Simulation summary

Formula  Symmetry  Functional  Result
La₁₀US₁₆  P-4  r²SCAN  J_s 0.057 T; DOS spin polarization at E_F 21 %
Zr₆MnFe₅  Immm  r²SCAN  J_s 0.41 T; DOS spin polarization at E_F -21 %
C26H32N4NiO4P2S4  P-1  r²SCAN+rVV10  J_s 0.031 T
NiTa₄S₈  P6₃/mmc  r²SCAN  J_s 0.090 T; DOS spin polarization at E_F 9 %